DFT results

Formula, Symmetry, expt., Theory, Remark, Energy of formation [eV per atom]
monoclinic HfS4Zr, Pc, -, GGA-PBE, -, -1.48
anatase TiO2, I41/amd, "formation enthalpy = -938.7 kJ/mol (anatase, 298 K)", MACE-MPA-0+D3(BJ) (machine-learned potential), -, -3.22
rhombohedral Al2Ga3P5, R3m, -, LDA, -, -0.51
orthorhombic BeCSnTe, I212121, -, LDA, doubtful: it includes the strain energy of another functional's geometry, 0.51
ScAlN2, P4/mmm, -, GGA-PBE, -, -1.39
MgZnGa4N4F4, F-43m, -, SevenNet-0 (machine-learned potential), -, -1.06
cubic MnPtSb, P-43m, -, LDA, doubtful: it includes the strain energy of another functional's geometry, 0.16
tetragonal Cl2La2MnN2, I4/mmm, -, MACE-MPA-0 (machine-learned potential), doubtful: it relaxed to a cell whose proportions differ from the given one's by over 8%, -1.65